rev-vdW-DF2 run on NO adsorbed on Al/Cu-terminated η2-CuAl(001) (axes b < c < a) (remark: this method missed its lab check on binding energies) finished: adsorption Gibbs free energy ΔG_ads(T, p) at T = 200 °C and p = 10 Pa, harmonic approximation = -1.40 eV, adsorption Gibbs free energy ΔG_ads(T, p) at T = 300 °C and p = 10 Pa, harmonic approximation = -1.14 eV, adsorption Gibbs free energy ΔG_ads(T, p) at T = 400 °C and p = 10 Pa, harmonic approximation = -0.89 eV
r2SCAN+rVV10//rev-vdW-DF2 run on CH3NH2 on Al-terminated NiAl(100) (remark: the same calculation in rev-vdW-DF2 missed its lab check on binding energies) finished: adsorption Gibbs free energy ΔG_ads(T, p) at T = 200 °C and p = 10 Pa, harmonic approximation = -0.33 eV, adsorption Gibbs free energy ΔG_ads(T, p) at T = 300 °C and p = 10 Pa, harmonic approximation = -0.09 eV, adsorption Gibbs free energy ΔG_ads(T, p) at T = 400 °C and p = 10 Pa, harmonic approximation = 0.16 eV